Calculated properties

[transition-state theory on ωB97M-V//r2SCAN+rVV10] amorphous Ta2O5 with 4.7 OH per nm², reaction O-[C5H13O2Si]* + Hf(NMe2)4 → O-Hf(NMe2)3* + [C5H13O2Si]NMe2 (Hf(NMe2)4 = tetrakis(dimethylamido)hafnium) at a full inhibitor layer of trimethoxy(propyl)silane (bound by Si(nPr)(OMe)3 + H* → SiC5H13O2* + CH4O; 1.6 per nm²), 1.27 nm² cell, gas at 10 Pa (remark: not checked against measurements; an unconfirmed saddle; one patch of a glass that a learned potential made; other bonds change too; the separated products may be too high; the slab has a lower form; with estimated vibrations): log10(r_net / s⁻¹) per site at 150 °C, competing reactions neglected = -16.4, log10(r_net / s⁻¹) per site at 250 °C, competing reactions neglected = -14.6, log10(r_net / s⁻¹) per site at 350 °C, competing reactions neglected = -13.3
[transition-state theory on r2SCAN+rVV10] amorphous SiO2 with 4.1 OH per 100 Å² of surface, reaction OH* + CF3COOH → O2CCF3* + H2O, 1.45 nm² surface unit cell, gas-phase pressure of 10 Pa (remark: this method missed its lab check on sticking probabilities; one patch of a glass that a learned potential made; the slab has a lower form): log10(r_net / s⁻¹) per site at 150 °C, competing reactions neglected = -3.2, log10(r_net / s⁻¹) per site at 250 °C, competing reactions neglected = -3.0, log10(r_net / s⁻¹) per site at 350 °C, competing reactions neglected = -2.9, log10(r_net / s⁻¹) per site at 450 °C, competing reactions neglected = -2.7
[transition-state theory on optB88-vdW//r2SCAN+rVV10] TiN(100) (clean surface), reaction [C2H3O2]* + TiCl4 → Cl* + [C2H3O2]TiCl3* at a full inhibitor layer of acetic acid (bound by AcOH → C2H3O2* + ½ H2; 5.6 per nm²), 1.78 nm² surface unit cell, gas-phase pressure of 10 Pa (remark: not checked against measurements; an unconfirmed saddle; the adsorbed precursor is ionized, so this holds only at about one per cell; the product can fall back, so it assumes a further step that takes 1 s; with estimated vibrations): log10(r_net / s⁻¹) per site at 150 °C, competing reactions neglected = -10.6, log10(r_net / s⁻¹) per site at 250 °C, competing reactions neglected = -11.3, log10(r_net / s⁻¹) per site at 350 °C, competing reactions neglected = -11.7
[transition-state theory on HSE06-D3(BJ)//r2SCAN+rVV10] amorphous MoO3, OH coverage 4.1 nm⁻² (native MoOx model), reaction O-H* + HfCpCl3 → O-Hf(C5H5)Cl2* + HCl (HfCpCl3 = trichloro(cyclopentadienyl)hafnium), 1.46 nm² surface unit cell, gas-phase pressure of 10 Pa (remark: r2SCAN+rVV10 missed its lab check on sticking probabilities; one patch of a glass that a learned potential made): log10(r_net / s⁻¹) per site at 150 °C, competing reactions neglected = 0.6, log10(r_net / s⁻¹) per site at 250 °C, competing reactions neglected = 0.7, log10(r_net / s⁻¹) per site at 350 °C, competing reactions neglected = 0.7, log10(r_net / s⁻¹) per site at 450 °C, competing reactions neglected = 0.5